First-principles data

compound  space group  case  functional  remark  result
In6Se7  P21/m  electrons  r2SCAN + SOC  The undoped crystal's own electrons and holes change the coefficient by 10 μV/K or more up to 10¹⁸ per cm³ at 300 K, up to 10¹⁹ at 600 K and up to 10²⁰ at 900 K, and the second set's often at heavier doping and lower temperature too. Those values hang on the gap, and on giving electrons and holes the same relaxation time. r2SCAN usually makes a gap too narrow. HSE06 gives these bands a gap of 0.30 eV  Seebeck coefficient at 300 K (doping 1e+18 per cm³) -96 μV/K; Seebeck coefficient at 300 K (doping 1e+19 per cm³) -152 μV/K; Seebeck coefficient at 300 K (doping 1e+20 per cm³) -80 μV/K; Seebeck coefficient at 300 K (doping 1e+21 per cm³) -25 μV/K
Ca5Ge3  I4/mcm  -  r2SCAN + SOC  The undoped crystal's own electrons and holes change the coefficient by 10 μV/K or more up to 10²¹ per cm³ at 300 K, up to 10²¹ at 600 K and up to 10²¹ at 900 K, and the second set's often at heavier doping and lower temperature too. Those values, of which some even have their sign reversed, hang on the overlap, and on giving electrons and holes the same relaxation time. r2SCAN can close a real gap. HSE06 gives these bands no gap  undoped carriers of each sign (300 K) 1.5e+20 per cm³; undoped carriers of each sign (600 K) 2.8e+20 per cm³; undoped carriers of each sign (900 K) 4.5e+20 per cm³